We ran HSE06 ΔSCF on r2SCAN+rVV10 geometries on a Cl atom (bonded to Al, and to Ga of the surface) of intact adsorbed AlCl3 on InGaZnO4 (amorphous, 6.9 surface OH per nm²) (surface coverage 0.86 nm⁻²) (remark: not checked against measurements; one small patch, and a learned potential made the glass; the surface is metastable, as it has a lower form; a bond of the surface opens) and found that its ΔBE(Cl 2p3/2) vs. Cl bonded to Al in AlCl3(g) is -2.37 eV.